In3GaS4Te2 [#8]
functional: DFT-LDA
remark: doubtful: it includes the strain energy of another functional's geometry
energy of mixing ΔE_mix (reference states: Ga2S2Te and In2S2Te, both in space group I41md): -0.439 meV atom⁻¹